Simulation summary

r²SCAN+rVV10 run on nonpolar o-phase (Pbcn) Hf0.5Zr0.5O2 (111) film with 5 layers of metal ions and vacuum on both sides, indexing cell 4.9 × 5.7 × 5.2 Å, alternate-plane Hf/Zr order, substitution per face: 2 NH for O per 48 Å² (remark: not checked against measurements; it may have no barrier to the lower form; sensitive to the arrangement of H; only metastable) finished: percentage change from bulk in the separation of cation layers 1 and 2 (labelled from the surface whose vacuum level is higher) = -1.2 %, percentage change from bulk in the separation of cation layers 2 and 3 (labelled from the surface whose vacuum level is higher) = 0.6 %, percentage change from bulk in the separation of cation layers 3 and 4 (labelled from the surface whose vacuum level is higher) = 0.5 %, percentage change from bulk in the separation of cation layers 4 and 5 (labelled from the surface whose vacuum level is higher) = -1.1 %